Simulation summary

With RPBE, we obtain for ordered K0.5Li0.5NbO3 [R3m, No. 160] (R3m order with 70% unlike pairs) a hole eff. mass (directional harmonic avg.) of 2.235 m_e.

With DFT (PBE), we obtain for CuAu-I Al0.5In0.5As (+1.6% uniaxial strain along [110], other dimensions held) a hole eff. mass (directional harmonic avg.) of 0.105 m_e.

With DFT (PBE), we obtain for ordered Ta0.75Nb0.25NO [Cm, No. 8] (-3% biaxial strain in the (100) plane) (remark: doubtful) a hole eff. mass (directional harmonic avg.) of 1.188 m_e.

Experiment gives CaMn2O4 (orthorhombic, Pbcm) an ordered moment of 3.6 μB (for Mn, 4.2 K). Calculations on CaMn2O4 [C2/c] with WC yield a hole eff. mass (directional harmonic avg.) of 1.877 m_e and a largest local magnetic moment (spin contribution) of 3.551 Bohr magnetons.

With DFT (r2SCAN), we obtain for HfGeO4 [I41/a] (at 10 GPa) (remark: doubtful) a hole eff. mass (directional harmonic avg.) of 1.397 m_e.

Calculations on Y3Sc2InN6 [P2/m] (-1.5% uniaxial strain along [100]) with DFT (PBE) yield a hole eff. mass (directional harmonic avg.) of 0.483 m_e, an E(ε) − E(0) of 2.723 meV atom⁻¹ and an axial stress under uniaxial loading (tensile positive) of -4.277 GPa.

With PBE+D3(BJ), we obtain for InLaTe3 [P3m1, No. 156] (remark: doubtful) a hole eff. mass (directional harmonic avg.) of 0.512 m_e.

Calculations on Al2AsSb [R3m] with DFT (r2SCAN) yield a hole eff. mass (directional harmonic avg.) of 0.225 m_e.

With PBEsol+SOC, we obtain for ordered GaP0.25As0.75 [Amm2, No. 38] (+1.5% biaxial strain in the (001) plane) a hole eff. mass (directional harmonic avg.) of 0.076 m_e.

With DFT (PBE), we obtain for Hf8O13 [R-3, No. 148] (+1.6% biaxial strain in the (10-10) plane) (remark: doubtful) a hole eff. mass (directional harmonic avg.) of 0.786 m_e and an E(ε) − E(0) of 4.780 meV atom⁻¹.

Calculations on WSSe [P-6m2] (-1% biaxial strain in the (0001) plane) with GFN1-xTB (tight binding) yield a hole eff. mass (directional harmonic avg.) of 1.176 m_e, an E(ε) − E(0) of 2.321 meV atom⁻¹ and an average of the two in-plane principal stresses (tension taken as positive) of -2.212 GPa.

Calculations on Pb4Nb2O9 [P-3m1] with SCAN yield a hole eff. mass (directional harmonic avg.) of 1.516 m_e.

Calculations on ScLuSi2O7 [C2, No. 5] (+1.2% biaxial strain in the (100) plane) with DFT (PBE) yield a hole eff. mass (directional harmonic avg.) of 2.902 m_e.

Calculations on Ti2ZrPb3O9 [P4mm, No. 99] with DFT (PBE) yield a hole eff. mass (directional harmonic avg.) of 0.509 m_e.

Calculations on SnHfSi2O8 [Pm, No. 6] (+3% biaxial strain in the (001) plane, other dimensions held) with DFT (PBEsol) yield a hole eff. mass (directional harmonic avg.) of 1.757 m_e and an average of the two in-plane principal stresses (tension taken as positive) of 14.30 GPa.

Calculations on CuPF4 [R-3m, No. 166] with DFT (r2SCAN) (remark: doubtful) yield a hole eff. mass (directional harmonic avg.) of 2.300 m_e.

Calculations on MnSiCl6 [R3, No. 146] with DFT (LDA) (remark: doubtful) yield a hole eff. mass (directional harmonic avg.) of 4.211 m_e.

Calculations on silver sulfide bromide (Ag3SBr) [R32, No. 155] with MS2 yield a hole eff. mass (directional harmonic avg.) of 1.270 m_e.

With DFT (LDA), we obtain for Ti2LaKO6 [Amm2, No. 38] a hole eff. mass (directional harmonic avg.) of 1.277 m_e.

With DFT (r2SCAN), we obtain for Al2YLaO6 [P4/mmm, No. 123] (remark: doubtful) a hole eff. mass (directional harmonic avg.) of 0.874 m_e.

With DFT (PBEsol), we obtain for ZrTi3O8 [Immm] a hole eff. mass (directional harmonic avg.) of 2.343 m_e.

Calculations on AlGa6N7 [C2/m, No. 12] (+0.5% biaxial strain in the (100) plane) with DFT (r2SCAN) (remark: doubtful) yield a hole eff. mass (directional harmonic avg.) of 0.805 m_e.

Calculations on YSc2GaN4 [Cm] with DFT (PBEsol) yield a hole eff. mass (directional harmonic avg.) of 0.493 m_e.

Calculations on TiAl2PbO6 [I-42m, No. 121] (at 20 GPa) with DFT (PBE) yield a hole eff. mass (directional harmonic avg.) of 0.742 m_e.